Simulation summary

GaFe$_5$ [C2/m] by r²SCAN+SOC → net spin moment 2.09 μB per atom
H$_2$MnAsO$_5$ [C2/c], neutral missing O atom (next to 1 As and 1 Mn), periodic cell with 36 atoms by DFT (r2SCAN) (remark: not the ground state) → net spin magnetization integrated over the cell 16 Bohr magnetons, largest on-site spin moment 3.464 Bohr magnetons
Co$_2$Sc$_7$S$_2$ [Imm2], (010) face, 20.3 Å thick film by DFT (PBEsol) → D(E) averaged from about 0.2 eV below to about 0.2 eV above E$_F$ 0.898 states/eV per atom
Pd2Au3In3 [P31m], Cd substituting for Au, 1 in 9 by DFT (r2SCAN) (remark: doubtful) → D(E) averaged from about 0.4 eV below to about 0.4 eV above E$_F$ 0.244 states/eV per atom